{"formula": "Fe5Ir", "sg": "P4/mmm", "xc": "r²SCAN+rVV10", "magnetization M [μB/atom]": 2.4}
{"formula": "Ca2MoO5", "sg": "C2", "case": "(100) surface, 8.6 Å film", "xc": "MGGAC", "EA [eV]": 2.2}
{"formula": "BaC2", "sg": "C2/c", "xc": "PET-OMat-S+D3(BJ) (machine-learned potential)", "atomic volume [Å³ per atom]": 23}
{"formula": "Pt3Ag5", "sg": "P4/mmm", "case": "(110) surface, 7.9 Å film", "xc": "BLYP", "DOS near EF (about ±0.2 eV) [states/eV per atom]": 0.648}
{"formula": "Ta2W3", "sg": "R-3m", "case": "(0001) surface, 13.9 Å film", "xc": "PBEsol", "surface energy per unit area [J m-2]": 4.2}
{"formula": "Fe15GaGe4", "sg": "P4/mmm", "xc": "PBEsol", "compression modulus [GPa]": 209}
{"formula": "La₂Fe₂Al₂C (lanthanum iron aluminum carbide)", "sg": "C2/m, monoclinic", "xc": "PBEsol", "compression modulus [GPa]": 76}
{"formula": "V-Zn-Hg-Ga compound VZnHgGa", "sg": "Pmmm, orthorhombic", "xc": "r2SCAN", "DOS near EF (about ±0.4 eV) [states/eV per atom]": 0.454, "arithmetic mean of the Voigt and Reuss shear moduli [GPa]": 59.11, "Young's modulus E in the Hill approximation [GPa]": 153.1, "mixing energy relative to VZn₂Ga and VHg₂Ga in the P4/mmm structure [meV per atom]": 20.30, "Voigt-Reuss-Hill Poisson ratio ν_VRH": 0.295, "polycrystalline longitudinal sound velocity [km/s]": 4.452}
{"formula": "δ′-SrSiO₃", "case": "Se(O) defect (site 3 of 6), 1 in 24", "xc": "HSE06", "a-axis lattice constant [angstrom]": 7.643, "b-axis lattice constant [angstrom]": 6.043, "lattice parameter c [angstrom]": 13.90, "mean distance between the dopant and its 2 nearest neighbours [angstrom]": 2.308, "change in average atomic volume [%]": 6.339}
{"formula": "Y₂Ru₃PtSi₄ (yttrium ruthenium platinum silicide)", "sg": "P4̄m2, tetragonal", "case": "neutral V(Si) defect (next to 2 Pt, 2 Ru and 1 Si), 30-atom cell", "xc": "r2SCAN", "average nearest-neighbor outward relaxation at the defect site [angstrom]": -0.020, "largest displacement of a host atom [angstrom]": 0.078}
{"formula": "Ti₂Si₃C₅", "sg": "Imm2, orthorhombic", "case": "Ge(C) defect (next to 4 Si), 1 in 25", "xc": "MACE-MPA-0 (machine-learned potential)", "energy of substitution [eV]": 1.1}
{"formula": "TiSTe", "sg": "P2/m, monoclinic", "case": "nanosheet, 4 layers", "xc": "rVV10", "electron work function [eV]": 5.2}
{"formula": "Ti-Ta-W compound TiTaW₂", "sg": "Imm2, orthorhombic", "case": "(010) face, 6.8 Å film", "xc": "r²SCAN+rVV10", "remark": "doubtful: it includes the strain energy of another functional's geometry", "surface energy per unit area [J m-2]": 3.2}
{"formula": "Co-Al compound CoAl₇", "sg": "P2/m, monoclinic", "case": "Ge(Al) defect (site 2 of 5), 3.57% Ge", "xc": "r2SCAN", "a-axis lattice constant [angstrom]": 4.683, "b-axis lattice constant [angstrom]": 2.809, "lattice parameter c [angstrom]": 9.068, "mean distance between the dopant and its 12 nearest neighbours [angstrom]": 2.834, "change in average atomic volume [%]": 0.197}
{"formula": "B2 LaIn", "xc": "LDA (VWN)", "DOS near EF (about ±0.4 eV) [states/eV per atom]": 0.814}
{"formula": "Ga₄SeS₃", "sg": "C2/m, monoclinic", "case": "nanosheet, 2 layers", "xc": "PBEsol+D3(BJ)", "EA [eV]": 3.9}
{"formula": "Sn₄AsSeS₂", "sg": "P2/m, monoclinic", "case": "I(S) defect (site 1 of 2), 1 in 8", "xc": "r2SCAN", "mean distance between the dopant and its 6 nearest neighbours [angstrom]": 3.177}
{"formula": "Ta₃B₂ (tantalum boride)", "case": "thin film exposing the (101) face, about 9 Å thick", "xc": "PBEsol", "DOS near EF (about ±0.2 eV) [states/eV per atom]": 0.496}
{"formula": "TaWV₂C₄ (tantalum tungsten vanadium carbide)", "sg": "P2/m, monoclinic", "case": "Cr(W) defect, 1 in 4", "xc": "r2SCAN", "remark": "doubtful", "spin polarization near EF [%]": -3.09, "M_tot per cell [μB]": 1.123, "maximum local spin moment [μB]": 2.208}
{"formula": "Hf-Ru-Rh compound Hf₅RuRh₄", "case": "thin film exposing the (110) face, about 9 Å thick, with Cu for the outermost Rh", "xc": "vdW-DF2", "DOS near EF (about ±0.2 eV) [states/eV per atom]": 0.990}
{"formula": "Ca₂AsI", "sg": "R3̄m, rhombohedral", "case": "(112̄0) face, 8.7 Å film", "xc": "r²SCAN+rVV10", "EA [eV]": 2.3}
{"formula": "CsRb₄Br₅ (cesium rubidium bromide)", "sg": "I4/mmm, tetragonal", "case": "(110) face, 3.5 Å film", "xc": "HSE06", "calculated minimum direct band gap [eV]": 5.120}
{"formula": "PtCoGe", "sg": "P3m1", "xc": "r2SCAN", "remark": "doubtful: it relaxed to a cell whose proportions differ from the given one's by over 8%", "DOS near EF (about ±0.2 eV) [states/eV per atom]": 0.467, "spin polarization near EF [%]": -37.27, "arithmetic mean of the Voigt and Reuss shear moduli [GPa]": 38.89, "Young's modulus E in the Hill approximation [GPa]": 107.4, "elastic modulus C11 [GPa]": 267.9, "elastic modulus C12 [GPa]": 157.6}
{"formula": "Co-Ni compound Co₂Ni₃", "sg": "I4/mmm, tetragonal", "case": "(110) face, 3.4 Å film", "xc": "WC", "remark": "doubtful: it includes the strain energy of another functional's geometry", "surface energy per unit area [J m-2]": 3.1}